DFT results

Formula & Space group & System & Theory & Strain normal to the (0001) plane [%] \\
\hline
Cr2N4NbW & P3m1 & -0.8% (0001) biaxial strain & r2SCAN meta-GGA & 0.646 \\
ZrSnS$_{2}$Se$_{2}$ & P3m1, no. 156 & (0001) plane strained biaxially by -2.4% & r2SCAN+D3(BJ) & 1.348 \\
Ge3Cl2Br4 & P-3m1 & +1.2% biaxial strain in the (0001) plane & r2SCAN+rVV10 & -1.127 \\
Lu$_{2}$S$_{3}$ & R$\bar{3}$m, no. 166 & (0001) plane strained biaxially by +2% & HSE06+D3 & -0.963 \\